Crystal & Space group & Method & Mean electron mass [m_e] \\
\hline
CdMg3Se4 & Cm & r2SCAN & 0.19 \\